At the HSE06 level, a Ge–N defect pair (GeC–NC) in cubic diamond (C) (charge 0, spin 1/2, about Cs symmetry, nucleus: C with 4 C at 1.54 to 1.55 Å, 2.52 Å from the atom with the most spin, mean of 2 alike) shows a smallest-magnitude principal component of the carbon-13 HFC tensor of 10.6 MHz, a ¹³C hyperfine tensor eigenvalue with the second-largest absolute value of 11.1 MHz, a largest-magnitude principal value of the ¹³C hyperfine tensor of 14.5 MHz and a core contribution to A$_{iso}$(¹³C) of -0.75 MHz.